{"formula": "PbCdS2", "sg": "P1, triclinic", "case": "neutral sulfur-site vacancy (V_S) (site 6 of 6), 24-atom cell, from the pure elements", "xc": "r2SCAN meta-GGA", "ΔEf [eV]": 2.5}
{"formula": "Hf2ZrMo3N6", "sg": "P-62m", "case": "(10-10) surface, 4.4 Å film", "xc": "DFT (PBEsol)", "density of states N(E) averaged over approximately EF ± 0.2 eV [states/eV per atom]": 0.657}